optB88-vdW//rev-vdW-DF2 gives the reaction CH3OH* + F* → CH3O* + HF* on Rh(111) precovered with 9.9 F per nm² (1.01 nm² cell) (remark: the same calculation in rev-vdW-DF2 missed its lab check on clean surfaces' barriers) an activation barrier with respect to the separately adsorbed reactants of 0.77 eV.

r2SCAN meta-GGA predicts that an O atom (bonded to 1 In and 3 Zn; 3.80 Å from the defect) at an O vacancy (charge 0; the missing O was bonded to 2 In and 1 Zn; nearest metals Zn at 1.2 Å, In at 1.9 Å, In at 2.1 Å, Zn at 3.2 Å and Zn at 3.4 Å) in amorphous In-Zn oxide (In:Zn = 1:3) (remark: such values missed their lab check; a learned potential made the glass; the sign means little, as η is near 1) has a C_Q(¹⁷O) of -1.45 MHz and an EFG asymmetry parameter η of 0.93.

r2SCAN meta-GGA gives an O atom (bonded to 3 In and 1 Ga; to 2 In and 1 Ga without the defect; 3.45 Å from the defect) at interstitial H (charge -1; as a hydroxyl; nearest metals Zn at 2.2 Å, Zn at 2.4 Å, Zn at 2.5 Å, In at 3.0 Å and In at 3.1 Å) in a-In–Ga–Zn–O with cation ratio In:Ga:Zn = 3:2:1 (remark: such values missed their lab check; a learned potential made the glass; the structure isn't a minimum in HSE06; it may ionize in a larger cell; metals trap two of the electrons, and in HSE06 such forms are almost never as stable as charge +1) a C_Q(¹⁷O) of -2.44 MHz and an EFG asymmetry parameter η of 0.82.

harmonic transition-state theory on rev-vdW-DF2 gives the reaction Mo((CH3)3CN)2(N(CH3)2)2* → Mo((CH3)3CN)2(CH3NCH2)(N(CH3)2)* + H* on Si-terminated tetragonal MoSi2(112) precovered with 3.6 I per nm² (1.65 nm² cell) (remark: this method missed its lab check on clean surfaces' barriers; any barrier to entering the layer is left out; may be too fast, as any rise to the separated fragments isn't counted) a log10 of the reactive sticking coefficient at 300 °C, neglecting site blocking by the layer of -2.3.